{"formula": "bixbyite O3Y2", "case": "O–Zr defect pair (O_i–Zr_Y), charge 0, spin 1/2, on the Y site with 6 O at a mean 2.28 Å, about C1 symmetry, nucleus: Y with 7 O at 2.23 to 2.52 Å, 2.52 Å from the atom with the most spin", "xc": "PBEsol on HSE06 geometries", "remark": "this charge is never the stable one; the isotropic part lacks core polarization", "⁸⁹Y isotropic hyperfine coupling constant [MHz]": 1.08, "⁸⁹Y uniaxial hyperfine constant (A∥ − a_iso)/2 [MHz]": -1.24}